Simulation summary

Ag3PS4 (Pmn21), Ni on Ag's site, site 4b at 0.22 0.3 0.45 / DD-RSH-CAM / transition level ε(+1/0) measured from the VBM 2.03 eV / transition level ε(+1/0) measured down from the CBM 0.64 eV
wurtzite cadmium(II) selenide, interstitial Cd / DD-RSH-CAM (remark: further charges may be stable) / transition level ε(+2/+1) measured from the VBM 1.83 eV / transition level ε(+2/+1) measured down from the CBM 0.28 eV / transition level ε(+1/0) measured from the VBM 2.10 eV / transition level ε(+1/0) measured down from the CBM 0.00 eV
B4 Ba2 O11 Sc2 (C2/c), Mg atom occupying a Sc lattice site, site 4a at 0 0 0 / r²SCAN with HSE06 band edges (remark: further charges may be stable) / transition level ε(0/−1) measured from the VBM 1.35 eV / transition level ε(0/−1) measured down from the CBM 3.97 eV
NdOCl (P4/nmm), N on O's site / HSE (remark: 4f levels left out) / transition level ε(+3/+2) measured from the VBM 0.87 eV / transition level ε(+3/+2) measured down from the CBM 5.20 eV / transition level ε(+2/0) measured from the VBM 2.06 eV / transition level ε(+2/0) measured down from the CBM 4.01 eV / transition level ε(0/−1) measured from the VBM 2.11 eV / transition level ε(0/−1) measured down from the CBM 3.95 eV
MgSnAsP (I212121), interstitial H / r²SCAN+rVV10 with HSE06 band edges / transition level ε(+1/−1) measured from the VBM 1.24 eV / transition level ε(+1/−1) measured down from the CBM 0.47 eV
dicalcium germanide (Ca₂Ge) (Fm3̄m), Ge vacancy / r²SCAN with HSE06 band edges (remark: further charges may be stable) / transition level ε(+2/+1) measured from the VBM 0.93 eV / transition level ε(+2/+1) measured down from the CBM 0.10 eV / transition level ε(+1/0) measured from the VBM 1.01 eV / transition level ε(+1/0) measured down from the CBM 0.02 eV
MgZn7Se8 (F-43m), Ta on Mg's site / r²SCAN with HSE06 band edges (remark: further charges may be stable) / transition level ε(+3/+2) measured from the VBM 0.59 eV / transition level ε(+3/+2) measured down from the CBM 1.90 eV / transition level ε(+2/+1) measured from the VBM 1.00 eV / transition level ε(+2/+1) measured down from the CBM 1.49 eV
Cd2 Hg1 Se1 Te2 (Cmc2₁), Se vacancy / HSE / transition level ε(+2/0) measured from the VBM 0.64 eV / transition level ε(+2/0) measured down from the CBM 0.37 eV
Al2 La4 O9 (P2₁/c), H in an interstitial position / DD-RSH-CAM / transition level ε(+1/−1) measured from the VBM 4.94 eV / transition level ε(+1/−1) measured down from the CBM 2.26 eV
ordered Mg₀.₅Cd₀.₅Te (Pmc2₁), F atom occupying a Te lattice site, site 2a at 0 0.16 0.63 / HSE / transition level ε(+1/−1) measured from the VBM 1.73 eV / transition level ε(+1/−1) measured down from the CBM 0.69 eV
B10 Ca1 H4 Li4 O20 (Pnc2), Mg atom occupying a Li lattice site, site 4c at 0.32 0.55 0.19 / HSE / transition level ε(+1/−1) measured from the VBM 4.64 eV / transition level ε(+1/−1) measured down from the CBM 2.22 eV
Ag1 Se2 Y1 (P2₁2₁2₁), F atom occupying a Se lattice site, site 4a at 0.23 0.99 0.53 / HSE / transition level ε(+1/−1) measured from the VBM 1.43 eV / transition level ε(+1/−1) measured down from the CBM 0.63 eV
aluminium nitride (AlN), complex formed by a C atom occupying a N lattice site and a Sc atom occupying an Al lattice site / HSE (remark: C_N–Sc_Al(+4) may not be converged) / transition level ε(+4/+3) measured from the VBM 0.27 eV / transition level ε(+4/+3) measured down from the CBM 5.33 eV
ferroelectric orthorhombic zirconium(IV) oxide, Ta atom occupying a Zr lattice site / HSE / transition level ε(+1/0) measured from the VBM 4.64 eV / transition level ε(+1/0) measured down from the CBM 0.87 eV / transition level ε(0/−1) measured from the VBM 4.97 eV / transition level ε(0/−1) measured down from the CBM 0.53 eV
K1 O13 P4 Ta1 (P2₁2₁2₁), Tm atom occupying a K lattice site / r²SCAN with HSE06 band edges (remark: further charges may be stable; 4f levels left out) / transition level ε(+2/+1) measured from the VBM 3.79 eV / transition level ε(+2/+1) measured down from the CBM 1.65 eV
ordered Hf₀.₇₅Zr₀.₂₅O₂ (P1̄), interstitial O / r²SCAN with HSE06 band edges / transition level ε(+2/+1) measured from the VBM 0.67 eV / transition level ε(+2/+1) measured down from the CBM 4.85 eV / transition level ε(+1/0) measured from the VBM 0.99 eV / transition level ε(+1/0) measured down from the CBM 4.52 eV / transition level ε(0/−2) measured from the VBM 2.29 eV / transition level ε(0/−2) measured down from the CBM 3.22 eV
tungsten(IV) sulfide (WS₂) (P6̄m2), H in an interstitial position / HSE / transition level ε(+1/0) measured from the VBM 1.25 eV / transition level ε(+1/0) measured down from the CBM 0.44 eV / transition level ε(0/−1) measured from the VBM 1.62 eV / transition level ε(0/−1) measured down from the CBM 0.06 eV
Ca1 O5 Te2 (P2₁/c), interstitial Ca / HSE (remark: further charges may be stable) / transition level ε(+2/0) measured from the VBM 3.59 eV / transition level ε(+2/0) measured down from the CBM 1.13 eV
bismuth diselenide (BiSe₂) (C2/m), P atom occupying a Se lattice site, site 4i at 0.39 0 0.93 / r²SCAN+rVV10 with HSE06 band edges / transition level ε(+3/−1) measured from the VBM 0.38 eV / transition level ε(+3/−1) measured down from the CBM 0.65 eV
MgCd4S5 (R3m), interstitial H / HSE / transition level ε(+1/−1) measured from the VBM 1.96 eV / transition level ε(+1/−1) measured down from the CBM 0.43 eV
sulvanite Cu3NbS4 (P-43m), Mn on Nb's site / r²SCAN with HSE06 band edges / transition level ε(0/−1) measured from the VBM 1.78 eV / transition level ε(0/−1) measured down from the CBM 0.85 eV / transition level ε(−1/−2) measured from the VBM 2.52 eV / transition level ε(−1/−2) measured down from the CBM 0.11 eV
β-Al2TiO5 (Cmcm), interstitial H / DD-RSH-CAM / transition level ε(+1/0) measured from the VBM 4.30 eV / transition level ε(+1/0) measured down from the CBM 2.30 eV / transition level ε(0/−1) measured from the VBM 6.16 eV / transition level ε(0/−1) measured down from the CBM 0.43 eV
delafossite AgRhO₂ (R3̄m), C atom occupying an O lattice site / HSE (remark: further charges may be stable) / transition level ε(0/−1) measured from the VBM 1.26 eV / transition level ε(0/−1) measured down from the CBM 0.85 eV / transition level ε(−1/−2) measured from the VBM 1.81 eV / transition level ε(−1/−2) measured down from the CBM 0.30 eV
ZnC2O4 (P21/c), Cl on O's site, site 4e at 0.2 0.2 0.82 / HSE / transition level ε(+1/0) measured from the VBM 3.17 eV / transition level ε(+1/0) measured down from the CBM 2.01 eV / transition level ε(0/−1) measured from the VBM 4.48 eV / transition level ε(0/−1) measured down from the CBM 0.70 eV
ordered GeSe₀.₈₇₅S₀.₁₂₅ (P1̄), F atom occupying a S lattice site / r²SCAN+rVV10 with HSE06 band edges / transition level ε(+1/−1) measured from the VBM 0.93 eV / transition level ε(+1/−1) measured down from the CBM 0.48 eV
gallium monophosphide (GaP), H in an interstitial position / r²SCAN with HSE06 band edges / transition level ε(+1/−1) measured from the VBM 1.28 eV / transition level ε(+1/−1) measured down from the CBM 0.98 eV
cubic strontium titanium trioxide, F atom occupying an O lattice site / HSE (remark: further charges may be stable; The perfect crystal gains by a distortion that a defect or a carrier set off in another calculation, so it is probably unstable at 0 K, and these numbers are for the undistorted form) / transition level ε(+1/0) measured from the VBM 3.34 eV / transition level ε(+1/0) measured down from the CBM 0.00 eV
Ag1 La1 O1 Te1 (P4/nmm), N atom occupying a Te lattice site / r²SCAN with HSE06 band edges / transition level ε(0/−1) measured from the VBM 0.03 eV / transition level ε(0/−1) measured down from the CBM 2.37 eV
calcium metagermanate garnet, Sb atom occupying a Ge lattice site, site 8d at 0 0 0.5 / DD-RSH-CAM / transition level ε(+1/−1) measured from the VBM 5.46 eV / transition level ε(+1/−1) measured down from the CBM 0.94 eV
Al4 O8 Ti1 (C2/m), N atom occupying an O lattice site, site 4i at 0.44 0 0.08 / HSE / transition level ε(0/−1) measured from the VBM 1.94 eV / transition level ε(0/−1) measured down from the CBM 2.23 eV
O4 W1 Zn2 (C2/c), Cl atom occupying an O lattice site, site 8f at 0.15 0.29 0.68 / r²SCAN with HSE06 band edges (remark: further charges may be stable) / transition level ε(+1/0) measured from the VBM 0.74 eV / transition level ε(+1/0) measured down from the CBM 1.13 eV / transition level ε(0/−1) measured from the VBM 0.90 eV / transition level ε(0/−1) measured down from the CBM 0.97 eV
Ca2 La1 Nb1 O6 (R3), W atom occupying a Nb lattice site / HSE / transition level ε(+1/0) measured from the VBM 3.90 eV / transition level ε(+1/0) measured down from the CBM 1.42 eV / transition level ε(0/−1) measured from the VBM 4.47 eV / transition level ε(0/−1) measured down from the CBM 0.86 eV / transition level ε(−1/−2) measured from the VBM 4.99 eV / transition level ε(−1/−2) measured down from the CBM 0.33 eV